{"formula": "gaseous AlFI", "case": "name: fluoroiodoaluminium", "xc": "ωB97X-D3(BJ)", "zero-point energy [eV]": 0.083}
{"formula": "gaseous AlBr3(NCMe)⁺", "case": "doublet, cation of: (acetonitrile)tribromoaluminium", "xc": "ωB97X-D3(BJ)", "zero-point energy [eV]": 1.396}
{"formula": "gaseous Hf(OMe)4(OH2)⁻", "case": "doublet, anion of: aquatetramethoxohafnium", "xc": "ωB97X-D3(BJ)", "remark": "more diffuse functions might bind the anion more; the ion is at best metastable", "zero-point energy [eV]": 5.125}
{"formula": "gaseous GaH2(OH2)", "case": "name: aquadihydridogallium", "xc": "ωB97X-D3(BJ)", "zero-point energy [eV]": 0.990, "lowest harmonic wavenumber [cm-1]": 127, "highest harmonic wavenumber [cm-1]": 3921}
{"formula": "gaseous TaF", "case": "name: tantalum monofluoride", "xc": "ωB97X-D3(BJ)", "zero-point energy [eV]": 0.042, "harmonic wavenumber [cm-1]": 676}
{"formula": "gaseous NEt2⁻", "case": "singlet, anion of: diethylaminyl radical", "xc": "ωB97X-D3(BJ)", "zero-point energy [eV]": 3.601}
{"formula": "gaseous Pt(CO)2(PH3)⁺", "case": "doublet, cation of: dicarbonyl(phosphine)platinum", "xc": "ωB97X-D3(BJ)", "zero-point energy [eV]": 1.203}
{"formula": "gaseous NbCl5(PH3)⁺", "case": "doublet, in loosely held pieces, cation of: pentachloro(phosphine)niobium", "xc": "ωB97X-D3(BJ)", "remark": "DFT may falsely share the charge between the ion's pieces", "zero-point energy [eV]": 0.927}
{"formula": "gaseous SiHCl2⁺", "case": "singlet, cation of: dichlorosilyl radical", "xc": "ωB97X-D3(BJ)", "zero-point energy [eV]": 0.328}
{"formula": "gaseous BeMe⁺", "case": "singlet, cation of: methylberyllium", "xc": "ωB97X-D3(BJ)", "zero-point energy [eV]": 0.970, "lowest harmonic wavenumber [cm-1]": 684, "highest harmonic wavenumber [cm-1]": 3146}
{"formula": "gaseous Ru(O)H", "case": "name: hydridooxoruthenium", "xc": "ωB97X-D3(BJ)", "zero-point energy [eV]": 0.227}
{"formula": "gaseous Cd(OH)2⁺", "case": "doublet, cation of: dihydroxocadmium", "xc": "ωB97X-D3(BJ)", "zero-point energy [eV]": 0.636, "lowest harmonic wavenumber [cm-1]": 96, "highest harmonic wavenumber [cm-1]": 3847}